Calculated properties

MoTaS2Se2, isolated sheet, uniaxial ε = +2% along the shortest lattice translation by HSE06 → calculated band-gap energy 0.00 eV
VWS4 (space group Cm, No. 8), using the WMoS4 cell parameters by r²SCAN+D3(BJ) → near-Fermi-level density of states (DOS, window half-width ≈ 0.2 eV) 0.435 states/eV per atom
ordered Ca2Sn0.5Si0.5O4 (space group Cmmm, No. 65) by rigid-ion Morse (force field) → lowest optical phonon frequency at Γ (imaginary shown as negative) -139.5 cm^-1
CsKRbP (space group P6_3mc, No. 186) by PET-OMat-S (machine-learned potential) → C11 9.49 GPa, C12 15.67 GPa, C13 2.90 GPa, C33 24.25 GPa, C44 2.09 GPa